Simulation summary

- Ca3 N1 Pb1 [Pm-3m, No. 221]: DFT-r2SCAN G 39.2 GPa, Young's modulus E 95 GPa
- Cr6 Ni1 Pt1 [Pm-3, No. 200]: DFT-r2SCAN G 101 GPa, Young's modulus E 240 GPa
- Na4SnS4 [P-421c]: DFT-PBE G 10.9 GPa, Young's modulus E 28 GPa
- full-Heusler Ru2VGa: DFT-r2SCAN G 131.3 GPa, Young's modulus E 337 GPa
- Cd1 Eu1 In1 Li1 [F-43m, No. 216]: DFT-r2SCAN G 23.6 GPa, Young's modulus E 59 GPa
- B1 Co3 Hf1 [Pm-3m, No. 221], spin-unpolarized: DFT-r2SCAN G 116 GPa, Young's modulus E 298 GPa
- L10 FeNi [P4/mmm]: DFT-r2SCAN G 83.3 GPa, Young's modulus E 219 GPa
- CsNa2BO3 [Pmmn]: DFT-r2SCAN G 26 GPa, Young's modulus E 66 GPa
- beta-thorium disilicide: DFT-r2SCAN G 51 GPa, Young's modulus E 133 GPa
- Al2 Cl2 O5 Sr3 [I4/mmm, No. 139], spin-unpolarized: DFT-r2SCAN G 48 GPa, Young's modulus E 113 GPa
- B2 O6 Rb1 Sb1 [R-3m, No. 166]: DFT-r2SCAN G 38 GPa, Young's modulus E 96 GPa
- Gd3 Mg1 [I4/mmm, No. 139]: DFT-r2SCAN G 21 GPa, Young's modulus E 52 GPa
- Al2 Sc1 Si1 [P4/nmm, No. 129]: DFT-PBE G 68 GPa, Young's modulus E 163 GPa
- Ge3 La1 Ru4 W1 [I4mm, No. 107]: DFT-r2SCAN G 89 GPa, Young's modulus E 228 GPa
- Al1 Fe1 O3 [R3c, No. 161]: r2SCAN+U G 122 GPa, Young's modulus E 312 GPa
- lutetium oxyiodide [R-3m, No. 166]: r2SCAN+rVV10 G 23 GPa, Young's modulus E 59 GPa
- Au2 Bi1 Ga2 [P-3m1, No. 164]: DFT-r2SCAN G 10 GPa, Young's modulus E 30 GPa
- Ba1 N4 P2 [I-4m2, No. 119]: DFT-r2SCAN G 32.4 GPa, Young's modulus E 87 GPa
- Ni1 Pt1 Y2 [Amm2, No. 38]: DFT-r2SCAN G 26 GPa, Young's modulus E 72 GPa
- LuPt [Pm-3m]: DFT-PBE G 43.9 GPa, Young's modulus E 118 GPa
- As4 Cs2 W1 Zn2 [P42/mcm, No. 132]: r2SCAN+rVV10 G 22.9 GPa, Young's modulus E 56.3 GPa
- B1 Be1 La1 [P63/mmc, No. 194]: DFT-r2SCAN G 15.9 GPa, Young's modulus E 44.9 GPa
- Ba1 P2 Pd1 [I4/mmm, No. 139], spin-unpolarized: DFT-r2SCAN G 28 GPa, Young's modulus E 73 GPa
- GdIrBi [Pnma]: DFT-r2SCAN G 34 GPa, Young's modulus E 92 GPa
- Al1 La1 [Pm-3m, No. 221]: DFT-r2SCAN G 32 GPa, Young's modulus E 79 GPa
- Co1 Ni3 P2 Zn2 [Pm, No. 6]: DFT-r2SCAN G 61 GPa, Young's modulus E 161 GPa
- Cl4 Er1 Na1 [P2/c, No. 13]: DFT-PBE G 8.4 GPa, Young's modulus E 22 GPa
- Na1 Rh2 Sb2 [I4/mmm, No. 139]: DFT-r2SCAN G 12 GPa, Young's modulus E 33 GPa
- Ag1 Cs1 O4 W1 [I-4, No. 82]: r2SCAN+rVV10 G 8.3 GPa, Young's modulus E 21.9 GPa
- Lu2ZrS4 [P2/m]: DFT-r2SCAN G 56 GPa, Young's modulus E 138 GPa
- ilmenite sodium bismuthate(V): r2SCAN+rVV10 G 33 GPa, Young's modulus E 87 GPa
- LaAu [Pnma]: DFT-r2SCAN G 18 GPa, Young's modulus E 51 GPa